Calculated properties

formula & space group & theory & result \\
\hline
Au$_{2}$Ca$_{3}$Ga$_{7}$ & R$\bar{3}$m & r2SCAN & bulk modulus B$_{0}$ 69 GPa \\
InSn$_{3}$Te$_{4}$ & P4/mmm & r²SCAN+rVV10 & occupation n_5s per Te atom 1.8; occupied Te 5s band centre relative to E$_{F}$ -11.55 eV; occupation n_5p per Te atom 4.3; occupied Te 5p band centre relative to E$_{F}$ -3.08 eV \\
InN$_{3}$Sc$_{4}$ & P6$_{3}$/mmc & r2SCAN & G 105 GPa; Young's modulus 252 GPa; Poisson coefficient 0.21; ρ 4.93 g/cm³; bulk modulus of elasticity 143 GPa; universal anisotropy index A^U 0.07 \\
HoRh$_{2}$Si$_{2}$ & I4/mmm & r2SCAN & stiffness coefficient c$_{11}$ 278 GPa; stiffness coefficient c$_{12}$ 138 GPa; stiffness coefficient c$_{13}$ 102 GPa; stiffness coefficient c$_{33}$ 284 GPa; stiffness coefficient c$_{44}$ 96.6 GPa; stiffness coefficient c$_{66}$ 136 GPa \\